[DFT-r2SCAN] AmLi5O6 (C2/m, #12): closest Am–O contact distance = 1.92 Å, closest Li–O contact distance = 2.06 Å
[DFT-r2SCAN] Zr6CuAs2 (P-62m): closest Zr–Cu contact distance = 2.63 Å, closest Zr–As contact distance = 2.84 Å
[r2SCAN+rVV10] BiLa2As (P6_3/mmc, #194): closest La–As contact distance = 3.11 Å, closest La–Bi contact distance = 3.33 Å
[DFT-r2SCAN] Pt6Ca2GeP (Pmmn, #59): closest Pt–P contact distance = 2.29 Å, closest Pt–Ge contact distance = 2.47 Å, closest Ca–Pt contact distance = 3.06 Å
[r2SCAN+rVV10] Bi2In2Sr (Cmcm, #63): closest In–Bi contact distance = 3.21 Å, shortest Bi–Bi distance = 3.28 Å, shortest In–In distance = 3.28 Å, closest Sr–Bi contact distance = 3.43 Å
[r2SCAN+U] MoMgBaF7 (P2_1/c, #14): closest Mg–F contact distance = 1.91 Å, closest Mo–F contact distance = 2.03 Å, closest Ba–F contact distance = 2.61 Å
[DFT-r2SCAN] Ti12RhIn3 (P4/mmm): closest Ti–Rh contact distance = 2.72 Å, shortest Ti–Ti distance = 2.72 Å, closest Ti–In contact distance = 2.93 Å
[DFT-r2SCAN] La3BS6 (Cmc2_1, #36): closest B–S contact distance = 1.95 Å, closest La–S contact distance = 2.77 Å
[r2SCAN+rVV10] InMgBr3 (Pnma, #62): closest Mg–Br contact distance = 2.60 Å, closest In–Br contact distance = 3.17 Å
[r2SCAN+U] Mn2Ta2O7 (C2/m): closest Ta–O contact distance = 1.84 Å, closest Mn–O contact distance = 2.09 Å
[DFT-r2SCAN] VFe4Ni15 (P4/mmm): closest Fe–Ni contact distance = 2.47 Å, shortest Ni–Ni distance = 2.48 Å, closest V–Ni contact distance = 2.48 Å
[DFT-r2SCAN] BiSnLa6 (P4/mmm, #123): shortest La–La distance = 3.55 Å, closest La–Sn contact distance = 3.55 Å, closest La–Bi contact distance = 3.57 Å
[DFT-r2SCAN] PdRb3H5 (P4/mbm, #127): closest Pd–H contact distance = 1.65 Å, closest Rb–H contact distance = 2.83 Å
[r2SCAN+rVV10] NbTiTe4 (P2/m, #10): closest Ti–Te contact distance = 2.76 Å, closest Nb–Te contact distance = 2.79 Å
[r2SCAN+U] CrMnYO5 (P2_1/c, #14): closest Cr–O contact distance = 1.84 Å, closest Mn–O contact distance = 1.90 Å, closest Y–O contact distance = 2.31 Å
[DFT-r2SCAN] Al3V12As (Pmmm, #47): shortest V–V distance = 2.35 Å, closest V–As contact distance = 2.64 Å, closest V–Al contact distance = 2.66 Å
[DFT-r2SCAN] Sn7Ni2Nd3 (Cmmm, #65): closest Ni–Sn contact distance = 2.48 Å, closest Nd–Sn contact distance = 3.24 Å
[DFT-r2SCAN] TiRh4Ir (Cmmm): closest Ti–Rh contact distance = 2.68 Å, closest Rh–Ir contact distance = 2.69 Å, shortest Rh–Rh distance = 2.70 Å
[DFT-r2SCAN] Pd3IrTi8 (P4/mmm, #123): closest Ti–Ir contact distance = 2.69 Å, closest Ti–Pd contact distance = 2.73 Å
[r2SCAN+U] Mn3SbP4O16 (Pm, #6): closest P–O contact distance = 1.46 Å, closest Mn–O contact distance = 1.85 Å, closest Sb–O contact distance = 1.93 Å
[r2SCAN+U] Cu2As2O7 (C2/m, #12): closest As–O contact distance = 1.70 Å, closest Cu–O contact distance = 1.96 Å
[r2SCAN+U] YCeNa2F8 (I-4m2, #119): closest Y–F contact distance = 2.29 Å, closest Ce–F contact distance = 2.39 Å, closest Na–F contact distance = 2.42 Å
[DFT-r2SCAN] SrK6O4 (P6_3mc, #186): closest Sr–O contact distance = 2.35 Å, closest K–O contact distance = 2.60 Å
[DFT-r2SCAN] SrMg3Ga2 (Immm): shortest Ga–Ga distance = 2.53 Å, closest Mg–Ga contact distance = 2.74 Å, closest Sr–Ga contact distance = 3.29 Å